crystal & symmetry & system & method & result \\
\hline
Y2Se2Te & Immm, No. 71 & - & DFT (PBEsol) & lowest zone-centre optic mode frequency (negative when imaginary) 35.33 cm⁻¹ \\
Ba3Er2O5Cl2 & I4/mmm, No. 139 & neutral barium monovacancy (V_Ba) (12-fold site), 24-atom supercell, elemental reference states & r2SCAN meta-GGA & formation enthalpy 8.19 eV \\